Simulation summary

compound & symmetry & case & functional & remark & result \\
\hline
β-Ga$_{2}$O$_{3}$ & C2/m & Ca–N defect pair (Ca$_{Ga}$–N$_{O}$), +3 charge state, total spin 1/2, 3-coordinate O site (average O–Ga distance 1.91 Å) and 6-coordinate Ga site (average Ga–O distance 2.00 Å), approximate point group C1 & PBEsol on HSE06 geometries & - & total spin-up minus spin-down population of the Ca atoms 0.00 electrons; total spin-up minus spin-down population of the Ga atoms 0.05 electrons; total spin-up minus spin-down population of the N atoms 0.57 electrons; total spin-up minus spin-down population of the O atoms 0.38 electrons \\
ZrSi2 & Cmcm & C migration by the interstitial mechanism & DFT (r2SCAN) & not checked against measurements; the barrier for three-dimensional diffusion is at rougher settings; one hop wasn't confirmed by a DFT saddle, so a barrier may be higher & classical energy barrier to three-dimensional migration (no ZPE) 1.61 eV; migration energy for three-dimensional diffusion including zero-point energy 1.55 eV \\
amorphous InZnO_x (In/Zn = 5/1) & - & In atom (bonded to 5 O; 3.05 Å from the defect) at interstitial H (charge -1; as a hydroxyl; nearest metals In at 2.6 Å, In at 2.8 Å, In at 2.8 Å, In at 2.8 Å and In at 2.8 Å) & DFT (r2SCAN) & such values missed their lab check, which had only other elements; a learned potential made the glass; it may ionize in a larger cell; metals trap two of the electrons, and in HSE06 such forms are almost never as stable as charge +1; includes a lasting rearrangement of the glass & C_Q(¹¹⁵In) 217 MHz; EFG asymmetry parameter η 0.36 \\
a-InGaZnO$_{4}$ with OH coverage of 6.9 nm⁻² & - & surface O atom (bonded to 2 Ga, and to Sn of the adsorbate; 1.6 Å below the adsorbate-free surface's top heavy atom) beside the adsorbed product of the step O-SnBr3* + H2O → O-SnBr2(OH)* + HBr (earlier: SnBr4 binds at O-H and loses Br as HBr), coverage = 0.86/nm2 & r²SCAN on r²SCAN+rVV10 geometries & one small patch, and a learned potential made the glass; the surface is metastable, as it has a lower form; the product may have lower forms & Bader effective charge of oxygen in the ground state -1.29 e; Bader charge of O with the core hole (hole charge included) -0.79 e \\
α-cristobalite SiO2(101) with 2.4 OSiMe3 and 2.4 OH per nm² & - & reaction O-H* + ZnEt2 → O-ZnEt* + C2H6 (first ligand exchange), 1.63 nm² cell & HSE06-D3(BJ)//r²SCAN+rVV10 with a ωB97M-V cluster correction & not checked against measurements & initial-state adsorption energy ΔE$_{ads}$ (negative if energetically favourable) -0.73 eV; reaction energy from separated reactants to separated products -1.42 eV; energy change on going from infinitely separated reactants to surface-bound products, before any desorb -1.66 eV; energy of desorption of the volatile reaction product 0.25 eV \\
HfSi2 & Cmcm & C49 structure, axes c < a < b, in shear on (010) along [001], other stresses relaxed & DFT (r2SCAN) & - & shear-induced dilatation at 1.4% shear strain 0.0 %; shear-induced dilatation at 3.5% shear strain 0.2 %; shear-induced dilatation at 7% shear strain 0.6 %; shear-induced dilatation at 10.5% shear strain 1.4 %; shear-induced dilatation at 14% shear strain 2.3 %; shear-induced dilatation at 17.5% shear strain 3.3 % \\
the aqueous cleavage of the Si-C bond of Si(OH)F2-CH3 (a cluster model of a low-k organosilicate) by NH2O⁻ & - & 3 further explicit waters, etchant at 1 mol/L, associative path & r²SCAN-D4/SMD//B3LYP-D4 & this method missed its lab check; the change with temperature is unreliable & log10 of the Eyring rate constant per bond (s⁻¹) at 80 °C and 1 M etchant -3.3 \\
β-ZrF$_{4}$(100) carrying one extra ZrF$_{4}$ formula unit & - & ligand transfer F* + AlCl(CH3)2 → Cl* + AlF(CH3)2, which hands Cl to the added Zr atom (originally bonded to 6 F; already with 1 Cl in place of as many F), 1.54 nm² slab cell & transition-state theory on rev-vdW-DF2//r²SCAN+rVV10 & r2SCAN+rVV10 missed its lab check on barriers; a lower path may exist; the products lie above the transition state & log10 of the pseudo-first-order rate constant in s⁻¹ per free site, from the gas at 1 Torr and 250 °C 3.6; log10 of the pseudo-first-order rate constant in s⁻¹ per free site, from the gas at 1 Torr and 350 °C 3.0; common logarithm of the elementary-step rate constant in s⁻¹ at 150 °C, referenced to the adsorbed state 2.6; common logarithm of the elementary-step rate constant in s⁻¹ at 250 °C, referenced to the adsorbed state 4.6; common logarithm of the elementary-step rate constant in s⁻¹ at 350 °C, referenced to the adsorbed state 5.9 \\
aqueous [VOF3(OH)]²⁻ & - & distorted trigonal bipyramidal, doublet & ωB97M-V/SMD//B3LYP-D4 with no outer waters & - & energy of the highest occupied molecular orbital -8.534 eV; orbital energy of the possibly diffuse LUMO 1.003 eV; solvation energy from a continuum solvent model -899.5 kJ/mol; dipole moment μ about the centre of mass 2.15 D \\
CH$_{3}$CCHC(CH$_{2}$)O* → CH$_{3}$CCHCCH$_{2}$* + O* on θ-CuAl$_{2}$(101) (Al/Cu-terminated) & - & - & RPBE//rev-vdW-DF2 & - & E$_{TS}$ − E$_{IS}$, with the adsorbed reactant as initial state 0.75 eV \\
bare InP (110) substrate & - & N atom (in N2, which has no bond to the surface; bonded to N; one of 2 alike) of reacted N2O (split into N2 (with no bond to the surface) and O (on P)), coverage = 0.68/nm2 & PBEsol ΔSCF on r²SCAN+rVV10 geometries & not checked against measurements; other products may be lower; less sure, as electrons probably drifted into a level that the hole pulls down; a charge-transfer final state, so the main line may lie higher & N 1s binding energy minus that of N bonded to N in gaseous N$_{2}$O -2.59 eV \\
HfO2 & Pca21 & C on O's site next to a vacancy of O, charge +3, spin 1/2, on the O site with 3 Hf at a mean 2.10 Å and the O site with 4 Hf at a mean 2.18 Å, about C1 symmetry, nucleus: Hf with 5 O at 2.05 to 2.13 Å and 1 C at 2.20 Å, 2.2 Å from the atom with the most spin & r²SCAN on HSE06 geometries & the electron may be partly the host's own & Voronoi spin population of the atom 0.056 electrons \\